{"compound": "NpIr2Si2", "space_group": "P4/nmm", "method": "r2SCAN", "resistivity times mean free path along worst axis [×10⁻¹⁶ Ω m²]": 37.5}
{"compound": "Sn₃InPt₄Ba₂", "space_group": "P4̄m2", "method": "r2SCAN", "resistivity times mean free path along worst axis [×10⁻¹⁶ Ω m²]": 29.1}
{"compound": "Mg₄CaGe₂", "space_group": "P4₂/mnm", "method": "r2SCAN", "resistivity times mean free path along worst axis [×10⁻¹⁶ Ω m²]": 34.1}
{"compound": "AlCuAg₂Te₄", "space_group": "I4̄", "method": "r2SCAN+rVV10", "resistivity times mean free path along worst axis [×10⁻¹⁶ Ω m²]": 23.2}
{"compound": "Ag₂PSe₅", "space_group": "P1", "method": "r2SCAN+rVV10", "resistivity times mean free path along worst axis [×10⁻¹⁶ Ω m²]": 117}
{"compound": "Pt₆MnNb", "space_group": "P4/mmm", "method": "r2SCAN", "resistivity times mean free path along worst axis [×10⁻¹⁶ Ω m²]": 19.3, "spin polarisation of current [%]": -2}
{"compound": "CaCo12B6", "space_group": "R-3m", "method": "r2SCAN", "resistivity times mean free path along worst axis [×10⁻¹⁶ Ω m²]": 25.3, "spin polarisation of current [%]": 78}
{"compound": "Pd6Au3Zn", "space_group": "P21/m", "method": "r2SCAN", "resistivity times mean free path along worst axis [×10⁻¹⁶ Ω m²]": 17.1}
{"compound": "Ga₃Zn₄CuLa₂", "space_group": "P4̄m2", "method": "r2SCAN", "resistivity times mean free path along worst axis [×10⁻¹⁶ Ω m²]": 20.5}
{"compound": "Ag₆LaSr₅", "space_group": "Immm", "method": "r2SCAN", "resistivity times mean free path along worst axis [×10⁻¹⁶ Ω m²]": 19.9}
{"compound": "Sn₄Pd₄La₃", "space_group": "Immm", "method": "r2SCAN", "resistivity times mean free path along worst axis [×10⁻¹⁶ Ω m²]": 28.1}
{"compound": "InRh₂As", "space_group": "P2₁/c", "method": "r2SCAN", "resistivity times mean free path along worst axis [×10⁻¹⁶ Ω m²]": 39.1}
{"compound": "Ga₁₂Ni₇La₂", "space_group": "P6̄", "method": "r2SCAN", "resistivity times mean free path along worst axis [×10⁻¹⁶ Ω m²]": 57.8}
{"compound": "PdRhVS4", "space_group": "Imma", "method": "r2SCAN", "resistivity times mean free path along worst axis [×10⁻¹⁶ Ω m²]": 28.1, "spin polarisation of current [%]": -3}
{"compound": "Al₅Ag₁₃", "space_group": "Pm", "method": "r2SCAN", "resistivity times mean free path along worst axis [×10⁻¹⁶ Ω m²]": 16.5}
{"compound": "tetragonal molybdenum nickel boride", "method": "r2SCAN", "resistivity times mean free path along worst axis [×10⁻¹⁶ Ω m²]": 14.0}
{"compound": "Hf3NiIr2ZnAl2", "space_group": "Amm2", "method": "r2SCAN", "resistivity times mean free path along worst axis [×10⁻¹⁶ Ω m²]": 46.0}
{"compound": "NiRu3As6P2", "space_group": "P2/m", "method": "r2SCAN", "resistivity times mean free path along worst axis [×10⁻¹⁶ Ω m²]": 51.4}
{"compound": "Zn₂YLaGe₂", "space_group": "P6₃/mmc", "method": "r2SCAN", "resistivity times mean free path along worst axis [×10⁻¹⁶ Ω m²]": 54.7}
{"compound": "Bi₂Pd₉Sc", "space_group": "P4/mmm", "method": "r2SCAN", "resistivity times mean free path along worst axis [×10⁻¹⁶ Ω m²]": 45.2}
{"compound": "BiY₆P₂S₃", "space_group": "C2/m", "method": "r2SCAN", "resistivity times mean free path along worst axis [×10⁻¹⁶ Ω m²]": 38.8}
{"compound": "C6HN2OS4", "space_group": "Fdd2", "method": "r2SCAN+rVV10", "resistivity times mean free path along worst axis [×10⁻¹⁶ Ω m²]": 331, "spin polarisation of current [%]": 100}
{"compound": "Ba₆AsTe₂At₃", "space_group": "C2/m", "method": "r2SCAN+rVV10", "resistivity times mean free path along worst axis [×10⁻¹⁶ Ω m²]": 41.3}
{"compound": "Ni₃Mn₂Ge", "space_group": "R3̄m", "method": "r2SCAN", "resistivity times mean free path along worst axis [×10⁻¹⁶ Ω m²]": 21.3}